DFT results

DFT-PBE gives hexagonal NbTaC$_2$ [P$\bar{6}$m2] (+2% uniaxial strain parallel to [11$\bar{2}$0]) a volume of 13 Å³/atom.
AM05 predicts that tetragonal Al$_2$LuScO$_6$ [I$\bar{4}$2m] has a mean electron mass of 1.23 m_e.
DFT-PBEsol gives an atomically thin sheet of VSe$_2$ (vanadium diselenide) (+2% in-plane biaxial strain) an ionization energy of 5.6 eV.
DFT-PBE predicts that monoclinic Pt$_3$MgN$_3$F$_3$ [Pm] has a shortest distance from Pt to its first shell of neighbours of 1.811 Å and a longest distance from Pt to its first shell of neighbours of 2.117 Å.
DFT (LDA) gives orthorhombic MoTaTi$_2$Se$_8$ [Pmm2] (biaxial ε$_∥$ = -2.4%, (010) plane) a volume of 20 Å³/atom.
PBEsol+D3 gives tetragonal Sr$_2$Cs$_2$Cl$_3$Br$_3$ [P$\bar{4}$m2] a mean electron mass of 0.37 m_e.
SCAN predicts that ScCrGa2 [P4/mmm] (remark: not the ground state; doubtful: it includes the strain energy of another functional's geometry) has an energy of formation of -0.3 eV/atom.
PET-OMAD-S (machine-learned potential) predicts that monoclinic InSc$_4$Y$_2$N$_7$ [Cm] (-2.25% uniaxial strain parallel to [100]) has an energy relative to the unstrained cell of 5.789 meV/atom and a uniaxial stress, positive in tension of -6.990 GPa.